First-principles data

When LuSc2Co (C2/m) is calculated with DFT (PBEsol), the E_form is -0.20 eV/atom.